First-principles data

Compound  Symmetry  Functional  Δn at 589 nm (for hν < direct Eg)  Refractive index at 589 nm (for photon energies below the direct gap)
barium aluminum telluride (Ba3Al2Te6)  C2/c  r²SCAN+rVV10 with independent particles and HSE06's gap, at 589 nm  0.084  2.73
RbKBr6  P2/m  r²SCAN with independent particles and HSE06's gap, at 589 nm  0.729  2.11
TiNbSbO6  P21/c  r²SCAN with independent particles and HSE06's gap, at 589 nm  0.234  2.64
tetragonal strontium magnesium tungstate  -  r²SCAN with independent particles and HSE06's gap, at 589 nm  0.007  2.10